Computed values

[TASK] CaSnN2 (P4/nmm) (remark: doubtful): directional harmonic mean hole mass ⟨1/m_h*⟩⁻¹ = 0.653 m_e